{"compound": "Al2Zr5N8", "space_group": "P-3m1", "method": "r²SCAN", "ratio of the second-greatest to the greatest of the three principal plasma energies": 1, "share of sunlight that a flat surface absorbs [%]": 60, "transmittance of daylight through a film 200 nm thick [%]": 5, "plasmonic quality −ε1/ε2 at 555 nm": 0.00, "reflectance at 555 nm [%]": 30, "contrast of the reflectance between polarisations at 555 nm [points]": 50}
{"compound": "MgSb3Te2", "space_group": "P-3m1", "method": "r²SCAN+rVV10", "ratio of the second-greatest to the greatest of the three principal plasma energies": 0.91, "share of sunlight that a flat surface absorbs [%]": 31, "plasmonic quality −ε1/ε2 at 350 nm": 1.89, "reflectance at 350 nm [%]": 77, "contrast of the reflectance between polarisations at 350 nm [points]": 5}
{"compound": "Sr2RhCd", "space_group": "Fm-3m", "method": "r²SCAN", "ratio of the second-greatest to the greatest of the three principal plasma energies": 1, "share of sunlight that a flat surface absorbs [%]": 38, "transmittance of daylight through a film 10 nm thick [%]": 42, "plasmonic quality −ε1/ε2 at 633 nm": 0.83, "reflectance at 633 nm [%]": 64, "contrast of the reflectance between polarisations at 633 nm [points]": 0}
{"compound": "Cu3ScS4", "space_group": "I-42m", "method": "r²SCAN", "ratio of the second-greatest to the greatest of the three principal plasma energies": 1, "share of sunlight that a flat surface absorbs [%]": 69, "transmittance of daylight through a film 200 nm thick [%]": 15, "plasmonic quality −ε1/ε2 at 555 nm": 0.00, "reflectance at 555 nm [%]": 16, "contrast of the reflectance between polarisations at 555 nm [points]": 0}
{"compound": "1T-TaS2", "space_group": "P-3m1", "method": "r²SCAN", "ratio of the second-greatest to the greatest of the three principal plasma energies": 1, "share of sunlight that a flat surface absorbs [%]": 55, "transmittance of daylight through a film 10 nm thick [%]": 58, "plasmonic quality −ε1/ε2 at 633 nm": 0.15, "reflectance at 633 nm [%]": 45, "contrast of the reflectance between polarisations at 633 nm [points]": 33}
{"compound": "Cu2Ge", "space_group": "P-62m", "method": "r²SCAN", "ratio of the second-greatest to the greatest of the three principal plasma energies": 0.75, "share of sunlight that a flat surface absorbs [%]": 26, "transmittance of daylight through a film 10 nm thick [%]": 22, "plasmonic quality −ε1/ε2 at 633 nm": 0.76, "reflectance at 633 nm [%]": 73, "contrast of the reflectance between polarisations at 633 nm [points]": 14}
{"compound": "Y10AuP5S4", "space_group": "P4/mmm", "method": "r²SCAN", "ratio of the second-greatest to the greatest of the three principal plasma energies": 1, "share of sunlight that a flat surface absorbs [%]": 54, "transmittance of daylight through a film 10 nm thick [%]": 63, "plasmonic quality −ε1/ε2 at 633 nm": 0.00, "reflectance at 633 nm [%]": 20, "contrast of the reflectance between polarisations at 633 nm [points]": 6}
{"compound": "rock-salt SnAs", "method": "r²SCAN+rVV10", "ratio of the second-greatest to the greatest of the three principal plasma energies": 1, "share of sunlight that a flat surface absorbs [%]": 25, "transmittance of daylight through a film 10 nm thick [%]": 8, "plasmonic quality −ε1/ε2 at 633 nm": 0.27, "reflectance at 633 nm [%]": 74, "contrast of the reflectance between polarisations at 633 nm [points]": 0}
{"compound": "ScHf2Ta3C6", "space_group": "C2/m", "method": "r²SCAN", "ratio of the second-greatest to the greatest of the three principal plasma energies": 0.98, "share of sunlight that a flat surface absorbs [%]": 50, "transmittance of daylight through a film 10 nm thick [%]": 44, "plasmonic quality −ε1/ε2 at 633 nm": 0.00, "reflectance at 633 nm [%]": 28, "contrast of the reflectance between polarisations at 633 nm [points]": 2}
{"compound": "Ti2Nb3W5Si8N22", "space_group": "P-6m2", "method": "r²SCAN", "ratio of the second-greatest to the greatest of the three principal plasma energies": 1, "share of sunlight that a flat surface absorbs [%]": 64, "transmittance of daylight through a film 200 nm thick [%]": 1, "plasmonic quality −ε1/ε2 at 555 nm": 0.00, "reflectance at 555 nm [%]": 27, "contrast of the reflectance between polarisations at 555 nm [points]": 16}
{"compound": "Ba10Au5Al", "space_group": "Fmm2", "method": "r²SCAN", "ratio of the second-greatest to the greatest of the three principal plasma energies": 0.99, "share of sunlight that a flat surface absorbs [%]": 41, "transmittance of daylight through a film 200 nm thick [%]": 0.00, "plasmonic quality −ε1/ε2 at 555 nm": 0.73, "reflectance at 555 nm [%]": 56, "contrast of the reflectance between polarisations at 555 nm [points]": 3}
{"compound": "Mg2Ga4Sn", "space_group": "I4/mmm", "method": "r²SCAN", "ratio of the second-greatest to the greatest of the three principal plasma energies": 1, "share of sunlight that a flat surface absorbs [%]": 31, "transmittance of daylight through a film 10 nm thick [%]": 9, "plasmonic quality −ε1/ε2 at 300 nm": 1.72, "reflectance at 300 nm [%]": 77, "contrast of the reflectance between polarisations at 300 nm [points]": 2}